First-principles data

Task: estimate the HSE06 on r²SCAN+rVV10 geometries result for a free-standing (001) film of 2 cation layers cut from monoclinic (P21/c) ZrO2 (with 2 H2O taken up on each face per 27 Å² cell) (remark: not checked against measurements; the bare film is only metastable; sensitive to the arrangement of H).
Answer: change in ionisation energy from the bare film (from the bulk band edge, mean of both faces) -0.85 eV

Q: What does one-shot HSE06 on r²SCAN+rVV10 orbitals and geometries give for a free-standing (101) film of 8 cation layers cut from polar orthorhombic (Pca21) Hf0.5Zr0.5O2 (polar axis c, Hf and Zr in alternate planes, with 1 × (O replaced by N on the positive face and H⁺ added on the negative face) per 37 Å² cell) (remark: not checked against measurements; the bare film is only metastable; sensitive to the arrangement of H)?
A: The change in ionisation energy from the bare film (from the bulk band edge, mean of both faces) is -0.25 eV.

Q: What does r²SCAN+rVV10 give for a T-phase (P42/nmc) HfO2 (101) film with 5 layers of metal ions and vacuum on both sides (indices for (a, b, c) = (3.6, 3.6, 5.2) Å, 1 HF(ads) per 45 Å² on each side) (remark: not checked against measurements; the bare film is only metastable; sensitive to the arrangement of H)?
A: The change in ionisation energy from the bare film (from the bulk band edge, mean of both faces) is 0.19 eV.